1. RbCsMgBr4 [I4mm]: PET-OMat-S (machine-learned potential) elastic constant C44 4.11 GPa, highest zone-centre vibration of the computed cell 213.0 cm⁻¹, Poisson's ratio (Hill average) 0.298, longitudinal speed of sound in a polycrystal 2.550 km/s, transverse speed of sound in a polycrystal 1.367 km/s, elastic Debye temperature 136.1 K
2. Ag2BiGaTe4 [I-4]: DFT-LDA elastic constant C44 -6.12 GPa
3. Ta2Pd3Ag [P4mm]: MACE-MPA-0 (machine-learned potential) (remark: doubtful: the cell is unstable against strain in DFT) elastic constant C44 90.84 GPa, Poisson's ratio (Hill average) 0.366
4. LiFeSn2O6 [R3]: Hartree-Fock (remark: not the ground state) elastic constant C44 76.10 GPa, largest spin moment on one atom 4.611 μB, Poisson's ratio (Hill average) 0.270, longitudinal speed of sound in a polycrystal 7.031 km/s, transverse speed of sound in a polycrystal 3.947 km/s, elastic Debye temperature 586.4 K
5. In6NP4As [P3m1]: optPBE-vdW elastic constant C44 24.57 GPa, Poisson's ratio (Hill average) 0.301, Vickers hardness (empirical estimate) 4.068 GPa, longitudinal speed of sound in a polycrystal 4.393 km/s, transverse speed of sound in a polycrystal 2.345 km/s, elastic Debye temperature 265.1 K
6. MgScGa [P63/mmc]: PET-OMat-S (machine-learned potential) elastic constant C44 33.66 GPa, Poisson's ratio (Hill average) 0.249, longitudinal speed of sound in a polycrystal 5.500 km/s, transverse speed of sound in a polycrystal 3.181 km/s, elastic Debye temperature 390.1 K
7. Ca2Co3Ag [R-3m]: MACE-MPA-0 (machine-learned potential) elastic constant C44 31.72 GPa, Poisson's ratio (Hill average) 0.303, longitudinal speed of sound in a polycrystal 4.519 km/s, transverse speed of sound in a polycrystal 2.400 km/s, elastic Debye temperature 308.6 K
8. Ca2AgCd [Fm-3m]: HSE12s elastic constant C44 20.06 GPa, Poisson's ratio (Hill average) 0.291, longitudinal speed of sound in a polycrystal 3.418 km/s, transverse speed of sound in a polycrystal 1.856 km/s, elastic Debye temperature 203.2 K
9. AgIn2AsTe2 [I-4m2]: PET-MAD-S 1.6 (machine-learned potential) elastic constant C44 21.57 GPa, Poisson's ratio (Hill average) 0.344, longitudinal speed of sound in a polycrystal 3.396 km/s, transverse speed of sound in a polycrystal 1.654 km/s, elastic Debye temperature 174.3 K
10. NaLiSe [P42/mmc]: PET-MAD-S 1.6 (machine-learned potential) elastic constant C44 9.06 GPa, Poisson's ratio (Hill average) 0.294, longitudinal speed of sound in a polycrystal 4.220 km/s, transverse speed of sound in a polycrystal 2.279 km/s, elastic Debye temperature 269.3 K
11. Pd5Ag2Cu [I4/mmm]: SevenNet-0 (machine-learned potential) elastic constant C44 55.87 GPa, Poisson's ratio (Hill average) 0.394, longitudinal speed of sound in a polycrystal 4.012 km/s, transverse speed of sound in a polycrystal 1.677 km/s, elastic Debye temperature 225.5 K
12. SnSi4C5 [I-4m2]: PET-OMAD-S (machine-learned potential) elastic constant C44 174.9 GPa, Poisson's ratio (Hill average) 0.202, Vickers hardness (empirical estimate) 22.00 GPa, longitudinal speed of sound in a polycrystal 9.562 km/s, transverse speed of sound in a polycrystal 5.844 km/s, elastic Debye temperature 855.4 K
13. Hg4S3Te [R3m]: vdW-DF2 elastic constant C44 7.76 GPa, Poisson's ratio (Hill average) 0.377, longitudinal speed of sound in a polycrystal 2.683 km/s, transverse speed of sound in a polycrystal 1.192 km/s, elastic Debye temperature 125.6 K
14. SiBiTe3 [P-31m]: PET-OMAD-S+D3(BJ) (machine-learned potential) elastic constant C44 20.80 GPa, Poisson's ratio (Hill average) 0.300
15. Sc2InAlN4 [P3m1]: SevenNet-l3i5 (machine-learned potential) elastic constant C44 49.95 GPa, Poisson's ratio (Hill average) 0.343, longitudinal speed of sound in a polycrystal 6.900 km/s, transverse speed of sound in a polycrystal 3.369 km/s, elastic Debye temperature 468.7 K
16. LuSc2N [R-3m]: HSE06 hybrid DFT elastic constant C44 -6.01 GPa